| Compound | Symmetry | System | Method | Result |
|---|---|---|---|---|
| Mn3CrO6 | Ia-3, No. 206 | transition: Néel | r2SCAN fit to orders | Curie-Weiss temperature by the fit to orders -23 K |
| FeSbOF6 | Cc, No. 9 | transition: Néel | r2SCAN+U fit to orders | Curie-Weiss temperature by the fit to orders -31 K; magnon bandwidth by the fit to orders 2 meV; magnon speed by the fit to orders 0.9 km/s |